First-principles data

| Crystal | System | Functional | Remark | Formation energy relative to the unstrained crystal at -2% biaxial strain in the (001) plane, most stable orientation, defect charge -2, Fermi energy at the valence band edge [meV] | Formation energy relative to the unstrained crystal at +2% biaxial strain in the (001) plane, most stable orientation, defect charge -2, Fermi energy at the valence band edge [meV] |
|---|---|---|---|---|---|
| diamond cubic Si | Co at a substitutional site (Co_{Si}), charge-state-specific ground-state geometry | HSE06 hybrid DFT | a charge isn't stable at this strain | -224 | -358 |